Computed values

compound & symmetry & system & functional & remark & result \\
\hline
ScInAl2N4 & I-4 & - & DFT-PBEsol & - & formation energy -1.1 eV/atom \\
Nb9FeRu2 & C2/m & - & PET-OMat-S (machine-learned potential) & - & transverse speed of sound in a polycrystal 2.592 km/s; elastic Debye temperature 338.8 K \\
In1 Os2 Ta1 & Fm$\bar{3}$m & - & DFT-HSE06 & doubtful & calculated smallest direct gap 1.015 eV \\
Hf2 Pt1 S6 & P$\bar{3}$m1 & - & r²SCAN50+SOC & - & calculated smallest direct gap 4.643 eV \\
B2 N1 P1 & P$\bar{4}$m2 & +0.8% biaxial strain in the (001) plane & DFT-PBEsol & - & lattice constant a 2.909 Å; lattice constant c 4.119 Å; density 3.173 g/cm³; mean distance to the nearest neighbour 1.736 Å; shortest distance from N to its first shell of neighbours 1.684 Å; longest distance from N to its first shell of neighbours 1.684 Å \\
Mg2Zn3S4Se & I-4m2 & - & DFT-r2SCAN & - & volume 21 Å³/atom \\
As2 Cd1 & I4$_{1}$22 & - & PET-OMAD-S (machine-learned potential) & - & volume 25 Å³/atom \\
Ca2 Co1 La4 Ni3 & Cm & - & DFT-r2SCAN & - & density 5.449 g/cm³; mean distance to the nearest neighbour 2.859 Å; lattice constant a 8.124 Å; lattice constant b 7.750 Å; lattice constant c 8.670 Å; β of the conventional cell 103.5 ° \\
Rh1 Sc1 Zn4 & F$\bar{4}$3m & +1.2% uniaxial strain along [001] & sX-LDA & - & calculated band gap 0.2 eV \\
C2 Ga4 S1 Se1 & I$\bar{4}$ & - & DFT-r2SCAN & doubtful: two programs disagree under PBEsol & mean distance to the nearest neighbour 2.106 Å; lattice constant a 5.154 Å; lattice constant c 9.889 Å; mean distance from the Ga site to its 2 nearest neighbours 1.986 Å \\
Co2 Fe1 Ru1 Sc2 Zr2 & I4mm & - & BEEF-vdW & - & volume 16 Å³/atom \\
Pd2 Pt1 Sn1 & P4/mmm & -4.5% biaxial strain in the (001) plane & rVV10 & - & density of states within about 0.2 eV of the Fermi level 0.220 states/eV per atom; mean Fermi velocity 3.156 10⁵ m/s; energy relative to the unstrained cell 51.01 meV/atom; mean in-plane stress, positive in tension -11.84 GPa \\